First-principles data

## monoclinic BiMg<sub>3</sub>Zn (P2<sub>1</sub>/m)
r2SCAN results
DOS at E<sub>F</sub>: 0.27 per eV per atom

## orthorhombic La<sub>3</sub>PSe<sub>2</sub> (Immm)
r²SCAN+rVV10 results
DOS at E<sub>F</sub>: 0.43 per eV per atom

## monoclinic Se<sub>2</sub>Te<sub>3</sub>Y<sub>6</sub>Zn (C2/m)
r²SCAN+rVV10 results
DOS at E<sub>F</sub>: 0.35 per eV per atom

## orthorhombic CoGa<sub>2</sub> (Fddd)
r2SCAN results
DOS at E<sub>F</sub>: 0.49 per eV per atom

## Nb4MnPt5 (P4/mmm)
r2SCAN results
DOS at E<sub>F</sub>: 0.42 per eV per atom

## rhombohedral Al<sub>3</sub>La<sub>2</sub>Mn (R-3m)
r2SCAN results
DOS at E<sub>F</sub>: 0.56 per eV per atom

## tetragonal CaCoGa<sub>2</sub>Zn (P4/mmm)
r2SCAN results
DOS at E<sub>F</sub>: 0.26 per eV per atom

## monoclinic AgCu<sub>3</sub> (C2/m)
r2SCAN results
DOS at E<sub>F</sub>: 0.27 per eV per atom

## hexagonal CaGa<sub>3</sub>Rh<sub>2</sub> (P6/mmm)
r2SCAN results
DOS at E<sub>F</sub>: 0.58 per eV per atom

## tetragonal Ge<sub>2</sub>LaMn<sub>2</sub> (I4/mmm)
r2SCAN results
DOS at E<sub>F</sub>: 0.42 per eV per atom

## orthorhombic Ni<sub>3</sub>Pd<sub>2</sub>Ta (Cmmm)
r2SCAN results
DOS at E<sub>F</sub>: 0.52 per eV per atom

## ZrNi2Si2 (P4/nmm)
r2SCAN results
DOS at E<sub>F</sub>: 0.36 per eV per atom

## tetragonal La<sub>2</sub>OSi<sub>2</sub>Y<sub>2</sub> (I4/mmm)
r2SCAN results
DOS at E<sub>F</sub>: 0.43 per eV per atom

## cubic AuCu<sub>4</sub>Ho (F-43m)
r2SCAN results
DOS at E<sub>F</sub>: 0.53 per eV per atom

## monoclinic Al<sub>3</sub>Au<sub>2</sub>Ca<sub>2</sub>In (Cm)
r2SCAN results
DOS at E<sub>F</sub>: 0.29 per eV per atom

## ZrRuIrIn (F-43m)
r2SCAN results
DOS at E<sub>F</sub>: 0.072 per eV per atom

## orthorhombic Ag<sub>4</sub>LaSr (Immm)
r2SCAN results
DOS at E<sub>F</sub>: 0.77 per eV per atom

## tetragonal Cu<sub>3</sub>Ni<sub>4</sub>V (I4/mmm)
r2SCAN results
DOS at E<sub>F</sub>: 0.80 per eV per atom

## orthorhombic NiO<sub>4</sub>RhZn (Imma)
r²SCAN+U results
DOS at E<sub>F</sub>: 0.37 per eV per atom

## Zr2VRh (P4/mmm)
r2SCAN results
DOS at E<sub>F</sub>: 0.88 per eV per atom

## monoclinic Nb<sub>2</sub>PdS<sub>4</sub>Se<sub>2</sub> (C2/m)
r²SCAN+rVV10 results
DOS at E<sub>F</sub>: 0.16 per eV per atom

## tetragonal In<sub>8</sub>Mg<sub>5</sub>Zn (I-4)
r2SCAN results
DOS at E<sub>F</sub>: 0.41 per eV per atom

## orthorhombic AsCs<sub>2</sub>Pt (Amm2)
r²SCAN+rVV10 results
DOS at E<sub>F</sub>: 0.31 per eV per atom

## tetragonal Au<sub>4</sub>HfTi (P4/mmm)
r2SCAN results
DOS at E<sub>F</sub>: 0.41 per eV per atom